DFT results

With rev-vdW-DF2, we obtain for Ti(CH3)Cl3/Al-terminated Al3Ti(110) with an H precoverage of 17.1 nm⁻² (supercell area of 1.4 nm²) (remark: this method missed its lab check on clean surfaces; the search may have missed a lower arrangement of the layer) an energy of adsorption (negative = exothermic) of -1.00 eV.
Calculations on AlHI2 on the Al-terminated (100) surface of NiAl with r2SCAN+rVV10//rev-vdW-DF2 (remark: the same calculation in rev-vdW-DF2 missed its lab check) yield an energy of adsorption (negative = exothermic) of -3.08 eV and a formation energy relative to Al(s), HI(g) and H2(g) of -4.53 eV.
With RPBE//rev-vdW-DF2, we obtain for Ru(Me-amd)2(CO)2 adsorbed on Ru(10-15) precovered with 5.9 Al per nm² (1.69 nm² cell, Me-amd: N,N'-dimethylacetamidinate) (remark: the same calculation in rev-vdW-DF2 missed its lab check on clean surfaces) an energy of adsorption (negative = exothermic) of -1.04 eV.
Calculations on W(NtBu)2(NMe2)2 adsorbed on fluorinated bixbyite In2O3(111), with 3.4 bridging F per nm² (molecularly adsorbed at 0.56 per nm²) with HSE06-D3//r2SCAN+rVV10 (remark: not checked against measurements; a bond of the surface opens) yield an adsorption energy, defined as E(adsorbate/surface) − E(surface) − E(free adsorbate) of -2.26 eV.
Calculations on MoCl4/Si-terminated Mo3Si(110) with an H precoverage of 14.8 nm⁻² (supercell area of 1.35 nm²) with r2SCAN+rVV10//rev-vdW-DF2 (remark: the same calculation in rev-vdW-DF2 missed its lab check on clean surfaces; an adsorbed state may be short-lived) yield an energy of adsorption (negative = exothermic) of -3.05 eV.
Calculations on atomic I adsorbed on Co/Si-terminated CoSi(100) precovered with 0.6 iPr-dad per nm² (1.56 nm² cell, iPr-dad: 1,4-diisopropyl-1,4-diazabutadiene) with optB88-vdW//rev-vdW-DF2 (remark: the same calculation in rev-vdW-DF2 missed its lab check on clean surfaces) yield an energy of adsorption (negative = exothermic) of -2.90 eV.
Calculations on CF4 adsorbed on Cl-terminated Ge(100)-(2×1) with one Cl per dimer atom (molecularly adsorbed at 0.78 per nm²) with HSE06-D3//r2SCAN+rVV10 (remark: not checked against measurements) yield an adsorption energy, defined as E(adsorbate/surface) − E(surface) − E(free adsorbate) of -0.10 eV.
With rev-vdW-DF2, we obtain for NiCl2 on the Al-terminated (10-11) surface of Ni2Al3 (remark: this method missed its lab check) an energy of adsorption (negative = exothermic) of -5.51 eV and a formation energy relative to Ni(s), HCl(g) and H2(g) of -4.08 eV.
With RPBE//rev-vdW-DF2, we obtain for Rh(CH2CHCH2)(CO)2 adsorbed on Si-terminated MnP-type RhSi(011) (axes b < a < c) precovered with 3.8 N(CH3)2 per nm² (supercell area of 1.58 nm²) (remark: the same calculation in rev-vdW-DF2 missed its lab check on clean surfaces) an energy of adsorption (negative = exothermic) of 0.97 eV and a ΔE_ads relative to the clean surface (positive = weaker adsorption) of 2.01 eV.
With RPBE//rev-vdW-DF2, we obtain for Si2H6 adsorbed on Si-terminated NbSi2(10-12) precovered with 16.3 F per nm² (1.53 nm² cell) (remark: the same calculation in rev-vdW-DF2 missed its lab check on clean surfaces; the surface itself rearranges; it may split as it lands; the layer has a lower arrangement that the search missed; may include a further rebuilding of the surface) an energy of adsorption (negative = exothermic) of 0.18 eV.
Calculations on SiH(CH3)3 adsorbed on Ir(111) with an Si precoverage of 7.8 nm⁻² (supercell area of 1.03 nm²) with r2SCAN+rVV10//rev-vdW-DF2 (remark: the same calculation in rev-vdW-DF2 missed its lab check on clean surfaces) yield an energy of adsorption (negative = exothermic) of -0.43 eV.
Calculations on TaI5/Al-terminated Al3Ta(110) with an I precoverage of 5.7 nm⁻² (supercell area of 1.4 nm²) with rev-vdW-DF2 (remark: this method missed its lab check on clean surfaces) yield an energy of adsorption (negative = exothermic) of -0.69 eV.
Calculations on Mo((CH3)3CN)2(N(CH3)2)2 adsorbed on Mo(110) precovered with 4.6 CO per nm² (1.75 nm² cell) with rev-vdW-DF2 (remark: this method missed its lab check on clean surfaces) yield an energy of adsorption (negative = exothermic) of -4.70 eV and a ΔE_ads relative to the clean surface (positive = weaker adsorption) of -0.02 eV.
Calculations on Al(N(CH3)2)2F adsorbed on Al/Ru-terminated RuAl(110) with rev-vdW-DF2 (remark: this method missed its lab check) yield an energy of adsorption (negative = exothermic) of -2.89 eV and a formation energy relative to Al(s), CH4(g), NH3(g), HF(g) and H2(g) of -0.91 eV.